DFT results

crystal; space group; method; total magnetic moment per atom [Bohr magnetons per atom]
quadruple perovskite CaCu3Ti4O12; -; r²SCAN+U; 0.0
TlTa2S4; P2_1/m, #11; r2SCAN; 0.0
La2Pd2S5; P4_2/m, #84; r²SCAN+rVV10; 0.0
Cr2Si9C9P4; P3m1, #156; HSE06; 0.0
BaIr2Si2; I4/mmm, #139; r2SCAN; 0.0
wurtzite-derived Zn3MoN4; -; r²SCAN+rVV10; 0.0
RbClO4; P6_3mc, #186; r²SCAN+rVV10; 0.0
SrLa2Ga2O7; Ama2, #40; r2SCAN; 0.0